{"formula": "W5AuBi", "sg": "I4/mmm", "xc": "DFT-r2SCAN", "magnetization M [μB per atom]": 0.00}
{"formula": "MgNiGe3As4", "sg": "P3m1", "xc": "r²SCAN+rVV10", "magnetization M [μB per atom]": 0.00}
{"formula": "FeGaGe2", "sg": "P-3m1", "xc": "DFT-r2SCAN", "remark": "the magnetic order is undecided", "magnetization M [μB per atom]": 0.56}
{"formula": "SrCa3Pb2Sn2Po6Te2", "sg": "Fmmm", "xc": "r²SCAN+rVV10", "magnetization M [μB per atom]": 0.00}
{"formula": "Th2HfZr3Se6S6", "sg": "P1", "xc": "rev-vdW-DF2", "magnetization M [μB per atom]": 0.00}
{"formula": "NaFe3Pt2O9", "sg": "P6_3/mcm", "xc": "r²SCAN+U", "magnetization M [μB per atom]": 0.33}
{"formula": "Ni5N", "sg": "I4/m", "xc": "DFT-r2SCAN", "magnetization M [μB per atom]": 0.00}
{"formula": "Bi2VTe5", "sg": "P-1", "xc": "r²SCAN+rVV10", "remark": "the magnetic order is undecided", "magnetization M [μB per atom]": 0.20}
{"formula": "MgAl2O4", "sg": "I-4", "xc": "DFT-r2SCAN", "magnetization M [μB per atom]": 0.00}
{"formula": "Ti4CoIr", "sg": "Pmn2_1", "xc": "DFT-r2SCAN", "magnetization M [μB per atom]": 0.00}
{"formula": "Zr2AlSb2", "sg": "Cmce", "xc": "r²SCAN+rVV10", "magnetization M [μB per atom]": 0.00}
{"formula": "Nd2Tb4O8(O2)", "sg": "P2_1/c", "xc": "DFT-r2SCAN", "remark": "4f moments left out", "magnetization M [μB per atom]": 0.00}
{"formula": "Co3Ni3C", "sg": "P-3m1", "xc": "DFT-r2SCAN", "remark": "the magnetic order is undecided", "magnetization M [μB per atom]": 1.10}
{"formula": "Ti5Os7Sb3", "sg": "R3m", "xc": "DFT-r2SCAN", "magnetization M [μB per atom]": 0.00}
{"formula": "BiB4N4", "sg": "P2_1/c", "xc": "vdW-DF3-opt2", "magnetization M [μB per atom]": 0.00}
{"formula": "CuSi3", "sg": "R-3m", "xc": "DFT-r2SCAN", "magnetization M [μB per atom]": 0.00}